First-principles data

Formula  System  Functional  Remark  Result
Al(CH3)3 adsorbed on Al-terminated γ-TiAl(110) precovered with 7.3 Br per nm²  1.37 nm² cell  rev-vdW-DF2  the surface itself rearranges; an adsorbed state may be short-lived; it may split as it lands; the layer has a lower arrangement that the search missed; may include a further rebuilding of the surface  smallest bond length between C of the adsorbate and Al of the surface 2.05 Å; max. Al-C bond length (adsorbate) 2.33 Å
CHCHCHCHCHCCHCH adsorbed on Al/Cu-terminated η2-CuAl(001) (axes b < c < a)  -  rev-vdW-DF2  -  smallest bond length between C of the adsorbate and Al of the surface 1.99 Å; smallest bond length between C of the adsorbate and Cu of the surface 2.06 Å; longest intra-adsorbate C-C bond length 1.47 Å